DFT results

A C atom (bonded to H, O and 2 C) of intact adsorbed AlMe2(OiPr) on dried amorphous SiO2, with strained, exposed Si and 1.4 free OH per nm² (coverage 0.69 per nm²) was studied in HSE06 ΔSCF on r2SCAN+rVV10 geometries (remark: not checked against measurements; one small patch, and a learned potential made the glass; the surface is metastable, as it has a lower form; at best metastable, as a reacted form is lower), where its core-level C 1s binding-energy shift (relative to C bonded to H, O and 2 C in gaseous AlMe2(OiPr)) equals 0.94 eV.